{"formula": "amorphous In-Ga-Zn oxide (In:Ga:Zn = 2:1:3)", "case": "O atom (neighbours Zn at 2.07 Å (which has 4 O), In at 2.12 Å (6 O), In at 2.12 Å (6 O), Zn at 2.18 Å (4 O), Zn at 2.40 Å (5 O); 2.4 Å from the defect) at an O vacancy with one H 2.6 Å away (charge -1; as H on metal; the missing O was bonded to 3 In and 1 Zn; the metals nearest to the vacant site are In at 1.8 Å, Zn at 2.3 Å, In at 2.3 Å, In at 2.6 Å and Zn at 2.8 Å)", "xc": "r²SCAN", "remark": "not checked against measurements; a learned potential made the glass; it may ionize in a larger cell; metals trap two of the electrons, and in HSE06 such forms are almost never as stable as charge +1; without the cell's charged background, about 0.2 eV higher per unit of positive charge; with the core hole its sign may differ", "initial-state O 1s core-level binding energy shift relative to the O average in the defect-free film [eV]": -0.42, "O 1s binding energy shift in the initial-state approximation, relative to the same atom without the defect [eV]": -0.71}